Calculated properties

Compound  Case  Functional  Remark  Result
amorphous oxide of Ga and Zn in the atomic ratio 2:1  Zn atom (bonded to 4 O at 1.92 to 2.07 Å), sample 4, generated by quenching, no defect introduced  DFT (r2SCAN)  such values missed their lab check; a learned potential made the glass  ⁶⁷Zn NQCC (C_Q) 23.4 MHz; asymmetry parameter of the nuclear quadrupole interaction 0.71
α-cristobalite SiO2(101) with 4.9 Si-CH3 per nm²  O atom (in O4Ru; bonded to Ru; one of 2 alike) of reacted RuO4 (turned into CH3O4Ru (with CH3 from the slab, on Si)), coverage 0.61 per nm²  r2SCAN on r2SCAN+rVV10 geometries  other products may be lower; less sure, as electrons probably drifted into a level that the hole pulls down  Q_Bader of O (final state, incl. core-hole charge) -0.43 e; extra electrons in the adsorbate's Bader volumes with the core hole relative to the ground state (overestimate of charge transfer) 0.30
amorphous indium gallium zinc oxide with an atomic ratio of In:Ga:Zn = 3:1:2  O atom (of a hydroxyl; neighbours Ga at 1.86 Å (which has 5 O), In at 2.11 Å (6 O); H at 1.015 Å; 1.01 Å from the defect) at interstitial H (charge +1; as a hydroxyl; nearest metals Ga at 2.3 Å, In at 2.7 Å, In at 2.7 Å, In at 2.9 Å and In at 2.9 Å)  r2SCAN with half a core hole  such values missed their lab check; a learned potential made the glass; includes a lasting rearrangement of the glass  O K-edge absorption onset shift relative to the same atom without the defect 1.40 eV; O K-edge XAS spectral centroid relative to that of the same atom in the absence of the defect 1.92 eV
bare (110)-oriented molybdenum surface  C atom (bonded to H, 2 C and Hf, and to Mo of the surface) of intact adsorbed Hf(MeCp)2Me(OMe), at a coverage of 0.65/nm²  r2SCAN ΔSCF on r2SCAN+rVV10 geometries  not checked against measurements; partly dissociated, with a bond stretched by over 18%; at best metastable, as a reacted form is lower  core-level C 1s binding-energy shift (relative to C bonded to H, 2 C and Hf in gaseous Hf(MeCp)2Me(OMe), a mean over 4 such atoms, after adding the adsorbate-free surface's work function) -0.39 eV; initial-state part of the C 1s shift (relative to C bonded to H, 2 C and Hf in gaseous Hf(MeCp)2Me(OMe), a mean over 4 such atoms, after adding the adsorbate-free surface's work function) 1.97 eV; final-state (screening) part of the C 1s shift (relative to C bonded to H, 2 C and Hf in gaseous Hf(MeCp)2Me(OMe), a mean over 4 such atoms, after adding the adsorbate-free surface's work function) -2.36 eV
the aqueous cleavage of the Sc-N bond of Sc(OH)2(H2O)-NHSc(OH)2(H2O) (a cluster model of ScN) by H2O2 (keeping its O-O bond)  3 further explicit waters, etchant at 1 mol/L, a path on which the metal first binds the new group  LC-ωPBE-D3(BJ)/SMD//B3LYP-D4  this method missed its lab check; the metal has fewer neighbors than in many solids, so may react far more easily than its film; the metal may hold too few waters; ωB97M-V's barriers on metals are below measured ones; forms with a further bridge, which can be much lower, were left out  ΔG‡ at 25 °C (maximum rise in G from the reactants or any prior on- or off-path minimum) 55.5 kJ/mol; common logarithm of the transition-state theory (TST) rate per bond per second in 1 molar etchant at 25 °C 3.1
amorphous indium gallium zinc oxide with an atomic ratio of In:Ga:Zn = 4:2:3  O atom (bonded to 2 Ga and 1 Zn; 2.80 Å from the defect) at interstitial H (charge -1; as H on metal; nearest metals Zn at 1.6 Å, In at 2.0 Å, Zn at 2.7 Å, Zn at 2.8 Å and Zn at 3.1 Å)  LAK on r2SCAN geometries  such values missed their lab check; a learned potential made the glass; usually not the lowest form at this charge; includes a lasting rearrangement of the glass  NQCC C_Q for ¹⁷O 4.85 MHz
ferroelectric orthorhombic HfO₂  pair made of substitutional carbon on the oxygen site and substitutional lanthanum on the hafnium site (C_O–La_Hf), most stable configuration of each charge state  DFT (r2SCAN)  not checked against measurements  lowest principal value of the force dipole tensor at defect charge q = +1, Fermi level at the top of the valence band (positive when it dilates the crystal) 11.9 eV; intermediate principal value of the force dipole tensor (elastic dipole, positive for dilation of the crystal) in the +1 charge state, E_F at the valence band top 19.1 eV; maximum principal elastic dipole, charge +1, E_F − E_VBM = 0 (positive for expansion) 37.4 eV
transfer of one hydrogen atom from Si₂H₆* to the surface, leaving SiH₃SiH₂*, on Cl-modified NiSi(111) (Ni/Si-terminated, 6.9 preadsorbed Cl/nm²)  periodic surface cell of 1.16 square nanometres  harmonic transition-state theory on optB88-vdW//rev-vdW-DF2  the same calculation in rev-vdW-DF2 missed its lab check on clean surfaces' barriers; the layer rearranges into a higher form than its reference, and a lower one may exist; the surface itself rearranges  log10 k_b (s⁻¹ per site, unit coverages) at 300 °C 7.4